dried a-SiO2 slab with a free OH coverage of 1.4 nm⁻² and strained Si exposed at the surface, C atom (bonded to 3 H and C; one of 3 alike) of intact adsorbed (3-aminopropyl)triethoxysilane, coverage 0.69 per nm² / PBEsol ΔSCF on r2SCAN+rVV10 geometries (remark: its lab check passed, but had no case like this; one small patch, and a learned potential made the glass; the surface is metastable, as it has a lower form) / C 1s core ionization energy (relative to the vacuum level of the surface with no adsorbate, calibrated using one experimental peak) 290.92 eV
fluorinated monoclinic HfO2(-111) with a surface F density of 18.3 × 10¹⁴ cm⁻², C atom (bonded to 4 C) of intact adsorbed dicobalt hexacarbonyl tert-butylacetylene, coverage 0.76 per nm² / HSE06 ΔSCF on r2SCAN+rVV10 geometries (remark: its lab check passed, but had no case like this; the surface is metastable, as it has a lower form; a bond of the surface opens; less sure, as electrons probably drifted into a level that the hole pulls down) / C 1s core ionization energy (relative to the vacuum level of the surface with no adsorbate, calibrated using one experimental peak) 291.32 eV